Q: What does r²SCAN ΔSCF give for a Mg substitutional on Ga (Mg<sub>Ga</sub>) in monoclinic Ga<sub>2</sub>O<sub>3</sub> (charge -1, on the Ga site with 6 O at 1.94 to 2.07 Å, atom: Ga with 6 O at 1.90 to 2.11 Å, 3.0 Å from the defect) (remark: such values missed their lab check, which had only other elements)?
A: The Ga 2p BE shift referenced to the same crystallographic site in the pristine host is -0.49 eV, the ΔE<sub>B</sub>(Ga 2p) relative to the perfect-crystal Ga site average is -0.54 eV, the initial-state contribution to the Ga 2p core-level shift relative to the same site in the perfect crystal is -0.50 eV and the screening contribution to the Ga 2p binding-energy shift with respect to the corresponding site in the pristine crystal is 0.01 eV.

Task: estimate the binary-encounter-Bethe (BEB) theory on Hartree-Fock orbitals with an ωB97M-V threshold result for gaseous HfFCl2 (name: dichlorofluorohafnium) (remark: not checked against measurements; Hartree-Fock's electronic state may differ from DFT's).
Answer: total electron impact ionisation cross-section at 70 eV 10.7 Å², total electron impact ionisation cross-section at 100 eV 10.4 Å², total electron impact ionisation cross-section at 200 eV 8.40 Å², total electron impact ionisation cross-section at 500 eV 5.00 Å² and total electron impact ionisation cross-section at 1000 eV 3.05 Å²

Q: What does DD-PBE0 on HSE06 geometries give for the F interstitial paired with a N substitutional on O (F<sub>i</sub>–N<sub>O</sub>) in m-HfO<sub>2</sub> (charge -1, spin 1/2, on the O site with 3 Hf at a mean 2.08 Å, about C1 symmetry, nucleus: Hf with 6 O at 2.07 to 2.31 Å, 1 N at 2.10 Å and 1 F at 2.25 Å, 2.1 Å from the atom with the most spin) (remark: this charge is never the stable one)?
A: The spin density integrated over the atom's Voronoi cell is 0.006 electrons.

Q: What does transition-state theory on HSE06-D3(BJ)//r²SCAN+rVV10 give for the etch step (*Ge)2(*GeH)GeF + HF(g) → (*Ge)(*GeH)GeF2 + *GeH (HF breaking the Ge-Ge back bond) on Ge(100)-(2×1):H with one H per dimer atom (1.28 nm² supercell) (remark: r2SCAN+rVV10 missed its lab check on barriers)?
A: The log10 of the elementary-step rate per free surface site in s⁻¹ from the gas at p = 1 Torr and T = 25 °C is -19.4, the log10 of the elementary-step rate per free surface site in s⁻¹ from the gas at p = 1 Torr and T = 250 °C is -9.9, the log10 of the elementary-step rate per free surface site in s⁻¹ from the gas at p = 1 Torr and T = 600 °C is -4.7, the log₁₀[k(25 °C)/s⁻¹] for reaction from the adsorbed complex is -17.2, the log₁₀[k(250 °C)/s⁻¹] for reaction from the adsorbed complex is -4.6 and the log₁₀[k(600 °C)/s⁻¹] for reaction from the adsorbed complex is 2.2.

Task: estimate the ωB97M-V//ωB97X-D3(BJ) result for the gas-phase dissociation InMe(OMe)2⁺ → InMe(OMe)⁺ + OCH3 (remark: not checked against measurements).
Answer: reaction energy for dissociation at 0 K 1.14 eV

Q: What does DD-RSH-CAM give for Cd on a lattice site (Cd<sub>C</sub>) in cubic diamond (C)?
A: The shortest Cd–C bond length, q = +2 is 1.92 angstrom, the Cd displacement from the ideal lattice site, charge state +2 is 0.04 angstrom, the shortest Cd–C bond length, q = +1 is 1.92 angstrom, the Cd displacement from the ideal lattice site, charge state +1 is 0.00 angstrom, the shortest Cd–C bond length, q = 0 is 1.89 angstrom and the Cd displacement from the ideal lattice site, charge state 0 is 0.04 angstrom.

Task: estimate the HSE06-D3(BJ)//r²SCAN+rVV10 result for tetrakis(ethylmethylamido)hafnium adsorbed on β-Si3N4(0001) with 6.0 OH and 6.0 NH per nm² (1.50 nm² cell) (remark: not checked against measurements; the slab has a lower form).
Answer: adsorption energy of the intact molecule, negative when bound -1.20 eV

Task: estimate the HSE06 result for the vanadium interstitial in diamond cubic Si (charge +2, spin 3/2, about Td symmetry, nucleus: Si with 4 Si at 2.35 to 2.36 Å, 6.09 Å from the atom with the most spin, mean of 24 alike) (remark: the isotropic part lacks core polarization).
Answer: ²⁹Si principal hyperfine coupling constant (smallest in magnitude) -0.39 MHz, intermediate-magnitude principal value of the ²⁹Si hyperfine tensor -0.49 MHz and ²⁹Si A-tensor eigenvalue of greatest magnitude -0.79 MHz

Task: estimate the ωB97M-V/SMD//B3LYP-D4 result for the first transition state in the aqueous oxidation of the Ga-P bond of GaCl2(H2O)-PH2 (a cluster model of GaP) by Br2 (3 further explicit waters, etchant at 1 mol/L, multistep oxidation; at this point: P-Br forms and Br-Br breaks).
Answer: Wiberg bond index (WBI) for the Ga-P bond to the departing group 0.88, IAO-derived charge of the gallium center 0.78 e and net atomic charge of the leaving P from IAO population analysis -0.14 e

Q: What does B2GP-PLYP-D3(BJ)//ωB97X-D3(BJ) give for gaseous CHBr (name: bromomethylene) (remark: a ground state's spin is unsure)?
A: The first vertical ionization energy is 9.41 eV and the ionization energy (adiabatic) is 8.84 eV.

Q: What does r²SCAN+rVV10 give for the reaction Ge2H6(g) → GeH3* + GeH3* (dissociative adsorption) at the two atoms of one dimer (bare Si and bare Si) on otherwise H-covered Si0.5Ge0.5(001)-2×1 (2.46 nm² cell) (remark: this method missed its lab check on barriers; a lower path may exist; one random arrangement of the alloy)?
A: The energy barrier measured from the adsorbed state is 0.62 eV, the transition-state energy relative to the separated reactants is 0.11 eV, the E<sub>a</sub>,rev is 2.73 eV and the ΔE‡_overall, largest rise from any state to a subsequent one is 0.62 eV.

Task: estimate the RPBE//r²SCAN+rVV10 result for the etch step *TiI + *I → TiI2(g) (the Ti is an adatom, and takes I from the terrace) on Ti(0001) with 0.8 I/nm² on the terrace (surface unit cell of 1.19 nm²) (remark: not checked against measurements; its electronic state is in doubt; r2SCAN+rVV10's magnetism here may be an artefact; the saddle may be that of another motion).
Answer: kinetic barrier 0.09 eV and E<sub>a</sub>,rev (from the adsorbed products) 0.09 eV

Task: estimate the r²SCAN+rVV10 result for a free-standing SnO<sub>2</sub>(110) thin film (rutile, P42/mnm, 8 cation layers) (bare surfaces) (remark: not checked against measurements).
Answer: average bond length in cation layer 1 from the surface (averaged over both surfaces) 2.051 angstrom, average bond length in cation layer 2 from the surface (averaged over both surfaces) 2.061 angstrom, average bond length in cation layer 3 from the surface (averaged over both surfaces) 2.061 angstrom and average bond length in cation layer 4 from the surface (averaged over both surfaces) 2.061 angstrom

Task: estimate the rev-vdW-DF2 on r²SCAN+rVV10 geometries result for an isolated W atom on suspended defect-free single-layer h-BN, strained 6% biaxially in tension (remark: not checked against measurements; assumes that the spin changes freely).
Answer: ΔE‡ for passage through the sheet, relative to the landing site 1.48 eV

Q: What does r²SCAN give for an O atom (bonded to 2 In and 1 Ga at 1.83 to 2.21 Å) in amorphous In-Ga-Zn oxide (In:Ga:Zn = 2:1:1) (defect-free, quenched sample 5) (remark: such values missed their lab check; a learned potential made the glass)?
A: The ¹⁷O C_Q is 5.10 MHz and the asymmetry η<sub>Q</sub> of the quadrupole coupling tensor is 0.47.

Q: What does B3LYP-D4/C-PCM with 12 explicit outer waters give for [In(NCS)(H<sub>2</sub>O)<sub>5</sub>]²⁺ in aqueous solution (octahedral, singlet, ligand bound by 1 N; ligand, in any protonation state: thiocyanate)?
A: The average In–N bond distance to the ligand is 2.140 angstrom, the average In–OH₂ bond length is 2.215 angstrom, the hydrogen-bond number N<sub>HB</sub> (donor: solute, acceptor: outer waters) is 10 and the n<sub>HB</sub> accepted from outer-shell waters is 2.

Q: What does RPBE//rev-vdW-DF2 give for SiI* on Si-terminated t-WSi<sub>2</sub>(112) (remark: the same calculation in rev-vdW-DF2 missed its lab check)?
A: The energy of formation from SiH<sub>4</sub>(g), HI(g) and H<sub>2</sub>(g) is -0.73 eV.

Task: estimate the LAK + Boltzmann transport with a constant mean free path result for Y<sub>2</sub>Ni<sub>2</sub>In (space group #65) (crystal structure from r2SCAN, cell edges c, a, b in order of increasing length) (remark: the same calculation in r2SCAN missed its lab check; so anisotropic that a polycrystal's value can lie far from the mean).
Answer: apparent carrier conc. n<sub>Hall</sub> at 295 K (from magnitude of avg. R<sub>H</sub>) 6.95 ×10²² cm⁻³ and μ<sub>H</sub>(295 K) per nm of mean free path 0.624 cm²/(V s)

Task: estimate the DD-PBE0 result for a substitutional chlorine impurity (Cl_O) in an amorphous oxide of In and Zn in the atomic ratio 1:1 (site mean) (remark: a learned potential made the glass; not checked against measurements; some sites trap no further electrons; some of its traps are shallow in r2SCAN, and may ionise in a larger cell).
Answer: (+1/-1) transition level below the conduction band -0.75 eV

Q: What does RPBE//rev-vdW-DF2 give for the reaction NH3* + Br* → NH2* + HBr* on Si-terminated C49-TiSi2(021) (axes a < c < b) (remark: not checked against measurements)?
A: The reaction energy E<sub>rxn</sub>, non-interacting separate adsorbates is 0.55 eV.

Task: estimate the r²SCAN result for interstitial N at the (211) twin boundary in θ-CuAl2 (one solute atom per 0.74 nm²) (remark: not checked against measurements).
Answer: solute-induced change in the work of separation per solute atom in the Rice-Wang model, solute staying where cleavage leaves it (negative = embrittling) 0.34 eV, change in ideal work of separation per area, solute remaining where cleavage leaves it 0.07 J/m² and ΔE<sub>FS</sub>, interstitial solute from bulk CuAl<sub>2</sub> to the cleaved surface, solute not relocated after cleavage (negative if bound) 0.12 eV

Q: What does transition-state theory on r²SCAN+rVV10 give for the reaction Ru(chd)(CO)3 → Ru(chd)(CO)3* (between the inhibitors; Ru(chd)(CO)3 = tricarbonyl(1,3-cyclohexadiene)ruthenium) at a full inhibitor layer of 3-hexyne (bound by hexyne → C6H9* + ½ H2; 3.2 per nm²), less one molecule per cell, on bare Ru(0001) (1.57 nm² cell, gas at 10 Pa) (remark: not checked against measurements; from a constrained structure, not a true saddle; the inhibitors move aside, over an unknown barrier; the top may be a constrained point on the way into the layer; with estimated vibrations)?
A: The Arrhenius activation energy of the surface reaction starting from the adsorbed state at 250 °C is 0.33 eV, the log₁₀ of the Arrhenius prefactor for the surface reaction starting from the adsorbed state, in s⁻¹, at 250 °C is 10.6, the lg(k/s⁻¹) for the reaction starting from the adsorbed state, 250 °C is 7.5 and the log10 of the reactive sticking coefficient at 250 °C is -5.9.

Q: What does r²SCAN+rVV10 give for a free-standing Hf<sub>0.5</sub>Zr<sub>0.5</sub>O<sub>2</sub> slab (parent phase: polar orthorhombic Pca21, orientation: (111), cation layers: 5) (P<sub>s</sub> along c, interleaved Hf and Zr atomic layers, double-sided H<sub>2</sub>O adsorption, 6 per side per 45 Å² cell) (remark: not checked against measurements; some molecules are loosely bound and turn easily; sensitive to the arrangement of H; the k-mesh can miss a band edge)?
A: The IP of the P+ surface is 4.41 eV, the ionisation potential at the negatively polarised face is 7.16 eV, the P+ surface electron affinity is 1.08 eV, the electron affinity χ of the negatively poled surface is 3.84 eV and the calculated band gap (counting any surface states) is 3.33 eV.

Q: What does HSE06-D3(BJ)//r²SCAN+rVV10 give for the reaction O-H* + MoF6 → O-MoF5* + HF at a full inhibitor layer of bis(dimethylamino)dimethylsilane (bound by SiMe2(NMe2)2 + H* → SiC4H12N* + C2H7N; 1.8 per nm²) on amorphous Al<sub>2</sub>O<sub>3</sub> surface bearing 7.2 OH groups per nm² (1.11 nm² surface unit cell) (remark: not checked against measurements; its electronic state is in doubt; one patch of a glass that a learned potential made; the slab has a lower form; the top may be a constrained point on the way into the layer)?
A: The transition-state energy relative to the separated reactants is 0.10 eV and the increase in TS energy caused by the inhibitor, relative to the uninhibited surface, each at its best site is 1.36 eV.

Task: estimate the HSE06 result for N_O in amorphous In-Ga-Zn-O (In:Ga:Zn = 10:1:1) (where the host O had bonds of 1.83 Å to Ga, 1.94 Å to Zn and 2.13 Å to In) (remark: a learned potential made the glass; not checked against measurements, and a related check on crystals missed; a single hole may be bound too weakly; one site in one model; may include the glass's own relaxation).
Answer: (+1/0) donor level below the conduction band 0.44 eV, (0/-1) acceptor level below the conduction band -0.13 eV, (+1/0) donor level above the valence band 1.68 eV and (0/-1) acceptor level above the valence band 2.25 eV

Task: estimate the r²SCAN+rVV10//rev-vdW-DF2 result for dissociation of adsorbed cyclo[CCHCH(O)CHCH] into cyclo[CCCH(O)CHCH]* and H* on Mo(321) (remark: not checked against measurements).
Answer: reaction energy E<sub>rxn</sub>, non-interacting separate adsorbates -0.92 eV

Task: estimate the ωB97X-D3(BJ) result for gaseous Ta(O)Me3 (name: trimethyloxotantalum).
Answer: stockholder (Hirshfeld) charge on Ta 0.78 e, stockholder (Hirshfeld) charge on O -0.40 e and Hirshfeld charge on each CH3 ligand -0.12 e

Task: estimate the r²SCAN result for the (111) RhAl surface (space group #221) (Rh atom 1.54 Å beneath the outermost atom of a slab with a stepped cut, thickness 15.5 Å, in-plane cell 4.21 Å × 7.29 Å).
Answer: net Bader charge -2.25 e and closest Rh-Al contact 2.503 angstrom

Task: estimate the HSE06 result for a Si atom (bonded to 1 H at 1.48 Å, 1 O at 1.65 Å and 2 Si at 2.32 Å; 0.7 Å into the Si from the interface) in a stack of HfSiO<sub>4</sub> film on the Si(001) substrate (remark: one small model of the interface).
Answer: Si IAO charge (ground state) 0.67 e

Task: estimate the rev-vdW-DF2 result for the band of the rock of CH3 bonded to N (mixed with the bend of CH bonded to two C and Hf; the 3rd highest in wavenumber of 3 such; 4 modes per cell) at the reacting site after the step O-H* + HfCp(NMe2)3 → O-Hf(C5H5)(NMe2)2* + HNMe2 on α-cristobalite SiO2(101) with 4.9 single silanols per nm² (1.6 nm² cell) (remark: not checked against measurements; the product may have lower forms).
Answer: absolute IR intensity A per cell (E-field perpendicular to the surface) 17 km/mol

Task: estimate the HSE06 result for a Fe substitutional on C (Fe<sub>C</sub>) in 4H-SiC (site 2a, first coordination shell 4 × Si, average site–Si distance 1.89 Å) (remark: a further charge may be stable; this method missed its lab check).
Answer: most positive stable charge state 3 e

Q: What does RPBE//r²SCAN+rVV10 give for an inhibitor layer of butanethiol (bound by BuSH + OH* → C4H9S* + H2O) on disordered RuO2 layer on Ru(0001), with 3.8 OH per nm² (a model of ruthenium's native oxide) (1.57 nm² cell) (remark: r2SCAN+rVV10 missed its lab check on layers' densities and losses; its electronic state is in doubt; one patch of a glass that a learned potential made; sensitive to the site)?
A: The coverage-dependent reaction energy per added molecule (0 to 0.6 molecules per nm²) is -0.68 eV, the coverage-dependent reaction energy per added molecule (0.6 to 1.3 molecules per nm²) is -0.68 eV, the coverage-dependent reaction energy per added molecule (1.3 to 1.9 molecules per nm²) is -0.32 eV, the coverage-dependent reaction energy per added molecule (1.9 to 2.5 molecules per nm²) is -0.15 eV, the coverage-dependent reaction energy per added molecule (2.5 to 3.2 molecules per nm²) is -0.50 eV and the coverage-dependent reaction energy per added molecule (3.2 to 3.8 molecules per nm²) is 0.13 eV.